First-principles data

La4Ac2O6Te3 [I4/mmm]
functional: PBEsol
magnetic moment: 0.0 μB per atom